When LuNiSn in Pnma (r2SCAN structure, axes b < a < c) is calculated with LAK, the mean Fermi velocity is 5.35 ×10⁵ m/s.
When LaCu₂Si₂ in I4/mmm, #139 (r2SCAN structure) is calculated with PBEsol, the mean Fermi velocity is 7.48 ×10⁵ m/s.
We ran PBEsol on Hf₂PbC MAX phase (r2SCAN structure) and found that its mean Fermi velocity is 7.14 ×10⁵ m/s.
When CaAu₅ in F4̄3m, #216 (r2SCAN structure) is calculated with LAK, the mean Fermi velocity is 8.42 ×10⁵ m/s.
When TiRuP in P-62m (r2SCAN structure) is calculated with LAK, the mean Fermi velocity is 2.19 ×10⁵ m/s.
When MgZn2-type CaCd₂ (r2SCAN structure) is calculated with LAK, the mean Fermi velocity is 6.99 ×10⁵ m/s.
When K in Cmcm, #63 (r2SCAN structure, axes a < b < c) is calculated with LAK (remark: in the main functional it relaxed into a higher symmetry), the mean Fermi velocity is 8.67 ×10⁵ m/s.
When LuIrSi in Pnma (r2SCAN structure, axes b < a < c) is calculated with HSE06, the mean Fermi velocity is 3.84 ×10⁵ m/s.